crystal & case & functional & remark & transition level above valence band of amorphous In2O3 (+2/0) [eV] & transition level below conduction band of amorphous In2O3 (+2/0) [eV] & transition level above valence band of amorphous HfO2 (+2/0) [eV] & transition level below conduction band of amorphous HfO2 (+2/0) [eV] \\
\hline
interstitial O near the interface of amorphous HfO2 on amorphous In2O3 & 0.3 Å into the amorphous HfO2 from interface 2, bonded to 1 Hf + 2 O at charge +2, bonded to 3 Hf at charge -2 & HSE06 & one site in one model; the glass itself may hold the carrier; this method missed its lab check & 0.68 & 1.36 & 0.68 & 4.87 \\